First-principles data

Sc4NiPd3 in P4/mmm; r2SCAN; 3d orbital population per Sc atom (occupied states): 1.8; centroid of the occupied Sc 3d PDOS (E_F = 0): -2.38 eV; 3d orbital population per Ni atom (occupied states): 8.9; centroid of the occupied Ni 3d PDOS (E_F = 0): -2.08 eV; 4d orbital population per Pd atom (occupied states): 9.3; centroid of the occupied Pd 4d PDOS (E_F = 0): -3.72 eV
monoclinic BaBi2CoO2(PO4)2 in P2_1/c, No. 14; r²SCAN+U; 3d orbital population per Co atom (occupied states): 7.2; Co 3d-band center vs. VBM (occupied states): -2.41 eV; 3p orbital population per P atom (occupied states): 1.0; P 3p-band center vs. VBM (occupied states): -5.44 eV; 2p orbital population per O atom (occupied states): 5.1; O 2p-band center vs. VBM (occupied states): -3.16 eV
tetragonal GdAcV2O8 in I-4m2, No. 119; r2SCAN; 5f orbital population per Ac atom (occupied states): 0.4; Ac 5f-band center vs. VBM (occupied states): -1.73 eV; 3d orbital population per V atom (occupied states): 2.9; V 3d-band center vs. VBM (occupied states): -2.88 eV; 2p orbital population per O atom (occupied states): 4.8; O 2p-band center vs. VBM (occupied states): -1.84 eV
trigonal CsCaBiI6 in P312, No. 149; r²SCAN+rVV10; 5p orbital population per Cs atom (occupied states): 6.0; Cs 5p-band center vs. VBM (occupied states): -7.08 eV; 6s orbital population per Bi atom (occupied states): 2.0; Bi 6s-band center vs. VBM (occupied states): -9.87 eV; 6p orbital population per Bi atom (occupied states): 2.3; 5p orbital population per I atom (occupied states): 5.5
rhombohedral Fe3Ir3Si2 in R3m, No. 160; r2SCAN; 3d orbital population per Fe atom (occupied states): 6.6; centroid of the occupied Fe 3d PDOS (E_F = 0): -3.61 eV; 5d orbital population per Ir atom (occupied states): 8.1; centroid of the occupied Ir 5d PDOS (E_F = 0): -4.19 eV; 3p orbital population per Si atom (occupied states): 3.0; centroid of the occupied Si 3p PDOS (E_F = 0): -5.71 eV
trigonal BiAlAsO6 in P-31c, No. 163; r2SCAN; 6s orbital population per Bi atom (occupied states): 1.6; centroid of the occupied Bi 6s PDOS (E_F = 0): -8.78 eV; 6p orbital population per Bi atom (occupied states): 1.2; centroid of the occupied Bi 6p PDOS (E_F = 0): -4.90 eV; 3p orbital population per Al atom (occupied states): 0.6; centroid of the occupied Al 3p PDOS (E_F = 0): -4.60 eV
cubic Mg7Au in Fm-3m, No. 225; r2SCAN; 5d orbital population per Au atom (occupied states): 9.8; centroid of the occupied Au 5d PDOS (E_F = 0): -4.80 eV
hexagonal AlZr4N3 in P6_3/mmc, No. 194; r2SCAN; 3p orbital population per Al atom (occupied states): 2.2; centroid of the occupied Al 3p PDOS (E_F = 0): -2.51 eV; 4d orbital population per Zr atom (occupied states): 2.6; centroid of the occupied Zr 4d PDOS (E_F = 0): -3.50 eV; 2p orbital population per N atom (occupied states): 4.1; centroid of the occupied N 2p PDOS (E_F = 0): -5.45 eV
rhombohedral Ba3As2 (barium arsenide) in R-3c, No. 167; r²SCAN+rVV10; 5p orbital population per Ba atom (occupied states): 6.0; Ba 5p-band center vs. VBM (occupied states): -13.02 eV; 4s orbital population per As atom (occupied states): 1.8; As 4s-band center vs. VBM (occupied states): -8.57 eV; 4p orbital population per As atom (occupied states): 5.0; As 4p-band center vs. VBM (occupied states): -0.62 eV
LaScSe2 in R3m; r2SCAN; 5d orbital population per La atom (occupied states): 2.2; 4f orbital population per La atom (occupied states): 0.2; centroid of the occupied La 4f PDOS (E_F = 0): -2.68 eV; 3d orbital population per Sc atom (occupied states): 1.8; centroid of the occupied Sc 3d PDOS (E_F = 0): -3.31 eV; 4p orbital population per Se atom (occupied states): 4.6
triclinic V3SeI3Br4 in P1, No. 1; r²SCAN+U+rVV10; 3d orbital population per V atom (occupied states): 3.6; V 3d-band center vs. VBM (occupied states): -1.89 eV; 4p orbital population per Se atom (occupied states): 4.6; Se 4p-band center vs. VBM (occupied states): -1.99 eV; 5p orbital population per I atom (occupied states): 5.2; I 5p-band center vs. VBM (occupied states): -2.23 eV
BiTaO4 in Cm; r2SCAN; 2p orbital population per O atom (occupied states): 4.9; O 2p-band center vs. VBM (occupied states): -2.57 eV
monoclinic Li4CrAsO6 in C2, No. 5; r²SCAN+U; 3d orbital population per Cr atom (occupied states): 4.1; Cr 3d-band center vs. VBM (occupied states): -1.95 eV; 4s orbital population per As atom (occupied states): 0.7; As 4s-band center vs. VBM (occupied states): -9.67 eV; 4p orbital population per As atom (occupied states): 1.2; As 4p-band center vs. VBM (occupied states): -6.08 eV
tetragonal ZrFeCoP2 in I-4m2, No. 119; r2SCAN; 4d orbital population per Zr atom (occupied states): 3.2; centroid of the occupied Zr 4d PDOS (E_F = 0): -3.13 eV; 3d orbital population per Fe atom (occupied states): 7.1; centroid of the occupied Fe 3d PDOS (E_F = 0): -2.16 eV; 3d orbital population per Co atom (occupied states): 8.0; centroid of the occupied Co 3d PDOS (E_F = 0): -2.29 eV
orthorhombic Sc3MnGa5 in Amm2, No. 38; r2SCAN; 4p orbital population per Ga atom (occupied states): 2.5; centroid of the occupied Ga 4p PDOS (E_F = 0): -3.24 eV
rhombohedral Zn3Al9S16 in R3m, No. 160; r2SCAN; 3d orbital population per Zn atom (occupied states): 10; centroid of the occupied Zn 3d PDOS (E_F = 0): -9.28 eV; 3p orbital population per Al atom (occupied states): 1.6; 3p orbital population per S atom (occupied states): 4.8; centroid of the occupied S 3p PDOS (E_F = 0): -5.73 eV
orthorhombic RhPd2Sn2 in Cmc2_1, No. 36; r2SCAN; 4d orbital population per Rh atom (occupied states): 8.5; centroid of the occupied Rh 4d PDOS (E_F = 0): -2.32 eV; 4d orbital population per Pd atom (occupied states): 9.4; centroid of the occupied Pd 4d PDOS (E_F = 0): -3.34 eV; 5s orbital population per Sn atom (occupied states): 1.4; centroid of the occupied Sn 5s PDOS (E_F = 0): -8.10 eV
orthorhombic TlAgPuTe3 in Cmcm, No. 63; r²SCAN+rVV10; 5f orbital population per Pu atom (occupied states): 5.2; Pu 5f-band center vs. VBM (occupied states): -1.25 eV; 5s orbital population per Te atom (occupied states): 1.7; Te 5s-band center vs. VBM (occupied states): -10.45 eV; 5p orbital population per Te atom (occupied states): 4.3; Te 5p-band center vs. VBM (occupied states): -1.84 eV
monoclinic P2Se in Cm, No. 8; r²SCAN+rVV10; 3p orbital population per P atom (occupied states): 3.2; 4p orbital population per Se atom (occupied states): 4.2; Se 4p-band center vs. VBM (occupied states): -3.77 eV
monoclinic BaTlInAs2 in C2/m, No. 12; r²SCAN+rVV10; 5p orbital population per Ba atom (occupied states): 5.9; Ba 5p-band center vs. VBM (occupied states): -13.85 eV; 6s orbital population per Tl atom (occupied states): 1.7; Tl 6s-band center vs. VBM (occupied states): -5.61 eV; 6p orbital population per Tl atom (occupied states): 1.5; 5s orbital population per In atom (occupied states): 1.0
orthorhombic Ba3Sr4Au4 in Immm, No. 71; r2SCAN; 5p orbital population per Ba atom (occupied states): 6.0; centroid of the occupied Ba 5p PDOS (E_F = 0): -14.50 eV; 5d orbital population per Au atom (occupied states): 9.9; centroid of the occupied Au 5d PDOS (E_F = 0): -4.61 eV
triclinic Zr2ON2 in P1, No. 1; r2SCAN; 4d orbital population per Zr atom (occupied states): 1.9; Zr 4d-band center vs. VBM (occupied states): -3.22 eV; 2p orbital population per O atom (occupied states): 4.9; O 2p-band center vs. VBM (occupied states): -4.02 eV; 2p orbital population per N atom (occupied states): 4.2; N 2p-band center vs. VBM (occupied states): -2.12 eV
LaCu4Ga6 in P-6m2; r2SCAN; 5d orbital population per La atom (occupied states): 2.3; centroid of the occupied La 5d PDOS (E_F = 0): -2.85 eV; 4f orbital population per La atom (occupied states): 0.2; centroid of the occupied La 4f PDOS (E_F = 0): -1.55 eV; 3d orbital population per Cu atom (occupied states): 9.7; centroid of the occupied Cu 3d PDOS (E_F = 0): -3.80 eV
triclinic C24H26Cl2CoN4O16 in P-1, No. 2; r²SCAN+rVV10; 2p orbital population per C atom (occupied states): 2.6; C 2p-band center vs. VBM (occupied states): -5.73 eV; 2p orbital population per O atom (occupied states): 4.6; O 2p-band center vs. VBM (occupied states): -4.87 eV; 3p orbital population per Cl atom (occupied states): 1.4; Cl 3p-band center vs. VBM (occupied states): -9.27 eV
trigonal FrAg3S2 in P-3m1, No. 164; r²SCAN+rVV10; 4d orbital population per Ag atom (occupied states): 9.7; Ag 4d-band center vs. VBM (occupied states): -3.73 eV; 3p orbital population per S atom (occupied states): 4.9; S 3p-band center vs. VBM (occupied states): -2.37 eV
trigonal Mg6RhAg2 in P-3m1, No. 164; r2SCAN; 4d orbital population per Rh atom (occupied states): 9.0; centroid of the occupied Rh 4d PDOS (E_F = 0): -1.87 eV; 4d orbital population per Ag atom (occupied states): 9.9; centroid of the occupied Ag 4d PDOS (E_F = 0): -5.43 eV
triclinic Ca4Al2(CO3)(OH)12·5H2O in P1, No. 1; r²SCAN+rVV10; 3p orbital population per Al atom (occupied states): 0.7; Al 3p-band center vs. VBM (occupied states): -3.99 eV; 1s orbital population per H atom (occupied states): 0.3; H 1s-band center vs. VBM (occupied states): -6.14 eV; 2p orbital population per C atom (occupied states): 1.4; C 2p-band center vs. VBM (occupied states): -5.68 eV
pyrochlore La2Ir2O7; r2SCAN; 5d orbital population per La atom (occupied states): 1.1; centroid of the occupied La 5d PDOS (E_F = 0): -4.69 eV; 4f orbital population per La atom (occupied states): 0.2; centroid of the occupied La 4f PDOS (E_F = 0): -3.59 eV; 5d orbital population per Ir atom (occupied states): 6.7; centroid of the occupied Ir 5d PDOS (E_F = 0): -3.25 eV
triclinic C24H34O2S2 in P-1, No. 2; r²SCAN+rVV10; 3p orbital population per S atom (occupied states): 3.8; S 3p-band center vs. VBM (occupied states): -2.92 eV
LiUTiS4 in Imma; r2SCAN; 6d orbital population per U atom (occupied states): 2.4; 5f orbital population per U atom (occupied states): 2.9; centroid of the occupied U 5f PDOS (E_F = 0): -1.08 eV; 3d orbital population per Ti atom (occupied states): 2.6; centroid of the occupied Ti 3d PDOS (E_F = 0): -2.82 eV; 3p orbital population per S atom (occupied states): 4.6
Sc2GaGe in Amm2; r2SCAN; 4s orbital population per Ge atom (occupied states): 1.3; centroid of the occupied Ge 4s PDOS (E_F = 0): -8.79 eV; 4p orbital population per Ge atom (occupied states): 3.2; centroid of the occupied Ge 4p PDOS (E_F = 0): -2.79 eV
La2AgAl3 in Cm; r2SCAN; 3p orbital population per Al atom (occupied states): 2.2; centroid of the occupied Al 3p PDOS (E_F = 0): -2.31 eV